First-principles data

| Formula | Symmetry | System | Functional | Remark | Result | experiment |
|---|---|---|---|---|---|---|
| C15 ZrCo2 | Fd-3m | (111) surface | r2SCAN | - | specific surface energy 2.50 J/m² | - |
| Ba5Sb2O2 | Ima2 | - | r2SCAN | - | density 5.04 g cm⁻³; energy relative to competing phases 27 meV atom⁻¹; cohesive energy (E_coh) 4.31 eV atom⁻¹ | - |
| La3Sb2Te | Immm | - | PBEsol | - | B_0 59 GPa | - |
| Ge4TeSe3 | Pmn2_1 | - | HSE06 | - | calculated minimum direct band gap 0.96 eV; calculated electronic band gap E_g with SOC included 0.81 eV | - |
| CsCuO2 | Cmcm | - | r2SCAN | - | rigidity modulus 13 GPa; Young's modulus 35 GPa | - |
| TiMo(010) surface | Cmmm | - | the study of adsorption in HSE06 (starting from r2SCAN's structures) | - | adsorption energy E_ads of CO calculated with the HSE06 hybrid functional -2.829 eV | - |
| Ce3Rh4Si4 | Immm | (107) surface | r2SCAN | - | work function Φ 3.67 eV | - |
| LaRhBi2(113) surface | P4/nmm | - | r2SCAN+rVV10 | - | work function Φ 3.72 eV | - |
| Ru5Ir7(31-3) surface | Cm | - | r2SCAN | - | specific surface energy 2.65 J/m² | - |
| Sr16Sc15GaO40 | Cm | - | HSE06 | - | calculated bandgap energy 5.40 eV | - |
| Pd5B | P2_1/c | - | revTPSS | - | density 11.14 g cm⁻³; D(E_F) 0.34 per eV per atom | - |
| BaFeF4 | Cmc2_1 | - | r2SCAN+U | - | calculated minimum direct band gap 3.35 eV | - |
| SnTeS | P2_1/c | - | r2SCAN+rVV10, without spin-orbit coupling, at 300 K | - | m*_DOS,e 0.76 m_0; m*_DOS,h 2.20 m_0 | - |
| AlB2-type ZrB2 | - | - | PBEsol | - | rigidity modulus 243 GPa; Young's modulus 552 GPa | shear modulus = 220 GPa (ceramic), Young's modulus = 500 GPa (298 K, common value for TiB2, ZrB2 and HfB2) |
| CdAsP | C2 | - | derived from HSE06, and from the study of doping limits (r2SCAN+rVV10, against HSE06's band edges) | - | separation of the n-type and p-type Fermi-level pinning energies 1.46 eV | - |
| BaAg | Pnma | - | RPBE | relaxed again to a volume 9% larger than its try's | energy of adsorption of CO (GGA-RPBE) -0.71 eV | - |
| AgCrSe2 | R3m | - | r2SCAN | - | equilibrium crystal shape (ECS) flatness 1 | - |
| LaCo4B(21-31) surface | P6/mmm | - | r2SCAN | - | specific surface energy 1.86 J/m² | - |
| KLaTe2 | R-3m | - | r2SCAN | - | ΔE_f -1.77 eV atom⁻¹ | - |
| Sc2Ti2O7 | Fd-3m | - | HSEsol | - | mean atomic volume 10.4 Å³ per atom | - |
| RuSi15N32(0001) surface | R-3 | - | r2SCAN | - | VBM depth below vacuum 4.52 eV | - |
| scrutinyite (PbO2) | - | - | r2SCAN+rVV10 | - | ΔE_f -1.03 eV atom⁻¹ | formation enthalpy = -63.2 kcal/mol (α, 298 K) |
| Fe5Ni3 | Cmmm | - | r2SCAN | - | rigidity modulus 77 GPa; Young's modulus 202 GPa | - |
| AgGa2AsSe2 | I-4m2 | - | DD-r2SCANH with spin-orbit coupling | - | smallest vertical gap relative to the band gap E_g, both from DD-r2SCANH 0.00 eV | - |
| HoOs2 | P6_3/mmc | - | r2SCAN | 4f moments left out | magnetic moment 0.00 Bohr magnetons per atom | saturation moment per atom = 2 μB |
| SrZrSe3 | Pnma | - | HSE06 | - | calculated bandgap energy 0.76 eV | - |
| Ru4AlGe3(3-2-12) surface | R3 | - | r2SCAN | - | specific surface energy 2.19 J/m² | - |
| Ag8Hg7MoSb8Se16 | P1 | - | r2SCAN+rVV10 | with spin-orbit coupling | energy relative to competing phases 167 meV atom⁻¹ | - |
| Ba2Ta2O7 | Cmcm | point defect K(Ba) | r2SCAN, against HSE06's band edges | - | donor energy level below the bottom of the conduction band 3.27 eV; depth of the defect's deepest level from the nearer band edge 1.13 eV; depth of the impurity acceptor level above the top of the valence band 1.13 eV | - |
| NaSr2Pd | C2/m | - | r2SCAN | - | magnetic moment 0.00 Bohr magnetons per atom | - |
| warwickite-type MgGaO(BO3) | - | - | HSE06 | - | calculated minimum direct band gap 5.32 eV; calculated electronic band gap E_g with SOC included 5.30 eV; density 4.26 g cm⁻³; energy relative to competing phases 8 meV atom⁻¹ | - |
| TaGe | P2_13 | - | LDA | - | rigidity modulus 102 GPa; Young's modulus 262 GPa | - |